{"formula": "PdZn8", "sg": "I4/mmm", "case": "neutral Zn vacancy (next to 2 Pd and 10 Zn), 27-atom cell", "xc": "DFT-PBEsol", "electronic DOS in a window of about ±0.4 eV centered on the Fermi energy [states/eV per atom]": 0.258}
{"formula": "Ta3Ir5", "sg": "Pbam, #55", "xc": "LAK", "electronic DOS in a window of about ±0.4 eV centered on the Fermi energy [states/eV per atom]": 0.596}
{"formula": "CsMnAs", "sg": "P4/nmm, #129", "case": "lithium atom occupying a manganese lattice site, 1 in 8", "xc": "DFT-HSE06", "remark": "doubtful: the cell's symmetry or starting geometry may have kept it from a lower structure", "electronic DOS in a window of about ±0.4 eV centered on the Fermi energy [states/eV per atom]": 0.302, "degree of spin polarisation around E_F [%]": 41.17, "cell spin magnetic moment [μB]": 3.839}
{"formula": "Hf2CoAl3", "sg": "P63/mmc, #194", "case": "neutral antisite aluminum on the hafnium sublattice, 36-atom cell", "xc": "DFT-HSE06", "electronic DOS in a window of about ±0.4 eV centered on the Fermi energy [states/eV per atom]": 0.398, "degree of spin polarisation around E_F [%]": 8.97, "cell spin magnetic moment [μB]": 11.14, "largest atomic spin magnetic moment [μB]": 1.692}
{"formula": "RhSn2", "sg": "I4/mcm, #140", "case": "silicon atom occupying a rhodium lattice site, 1 in 8", "xc": "WC", "electronic DOS in a window of about ±0.4 eV centered on the Fermi energy [states/eV per atom]": 0.444}
{"formula": "ZrSiGe", "sg": "Pm, #6", "xc": "DFT (LDA)", "electronic DOS in a window of about ±0.4 eV centered on the Fermi energy [states/eV per atom]": 0.310}
{"formula": "Pd7Au3Zn2", "sg": "Fmmm, #69", "case": "silver atom occupying a zinc lattice site, 1 in 6", "xc": "r2SCAN+D3(BJ)+SOC", "electronic DOS in a window of about ±0.4 eV centered on the Fermi energy [states/eV per atom]": 0.661}
{"formula": "CaMg4Ge3", "sg": "P4/mmm, #123", "xc": "rVV10", "electronic DOS in a window of about ±0.4 eV centered on the Fermi energy [states/eV per atom]": 0.216}
{"formula": "Ba2Pt3Ga", "sg": "Pmm2", "case": "Si substituting for Ga, 1 in 4", "xc": "BEEF-vdW", "electronic DOS in a window of about ±0.4 eV centered on the Fermi energy [states/eV per atom]": 0.499}
{"formula": "TaSn3S8", "sg": "P2/m", "case": "Cl substituting for S (site 1 of 4), 1 in 16", "xc": "r2SCAN+D3(BJ)", "electronic DOS in a window of about ±0.4 eV centered on the Fermi energy [states/eV per atom]": 0.287}
{"formula": "TaWC", "sg": "P-3m1", "xc": "DFT-PBEsol", "electronic DOS in a window of about ±0.4 eV centered on the Fermi energy [states/eV per atom]": 0.345, "VRH shear modulus G [GPa]": 167.7, "aggregate Young's modulus Y (VRH) [GPa]": 423.9, "elastic constant C11 [GPa]": 531.1, "elastic constant C12 [GPa]": 163.6, "elastic constant C13 [GPa]": 191.9}
{"formula": "La3ScNi8", "sg": "Cm, #8", "case": "neutral missing lanthanum atom (next to 1 La, 12 Ni and 3 Sc), 36-atom cell", "xc": "DFT-PBEsol", "electronic DOS in a window of about ±0.4 eV centered on the Fermi energy [states/eV per atom]": 0.688}